Computed values

- WMoTe4 [C2/m], isolated sheet, 1 layer: rev-vdW-DF2 electron affinity χ 3.89 eV
- SnPtSe4 [C2/m], isolated sheet, 2 layers: rev-vdW-DF2 electron affinity χ 5.05 eV
- Na2MnCl4 [Pbam], (010) surface, 17.6 Å film: BLYP electron affinity χ 3.03 eV
- Ba2PCl [R-3m], (11-20)-oriented surface, 11.4 Å film: PBEsol electron affinity χ 2.27 eV
- Na3VO4 [I-42m], (100) surface, 12.5 Å film: r2SCAN electron affinity χ 2.67 eV
- perovskite LaLuO3, (100)-oriented surface, 8.8 Å film: PBE electron affinity χ 2.12 eV
- Al3BN4, isolated sheet: PBE+D3(BJ) electron affinity χ 2.41 eV
- ZnS, slab model of the (10-10) surface, about 13 Å thick, with Te for the outermost S: HSE06@PBE electron affinity χ 3.40 eV